Simulation summary

the surface of amorphous InGaZnO4, initially clean, with HCl adsorbed at an areal density of 1.7 nm⁻² (1.16 nm² cell) was studied in HSE06//r2SCAN+rVV10 (remark: a rebuilt layer, which a real surface needn't reach; one patch of a glass that a learned potential made), where its E_VBM − E_vac for the upper half of the slab equals -8.09 eV and its LUMO energy of the top half of the slab with respect to the vacuum level equals -5.19 eV.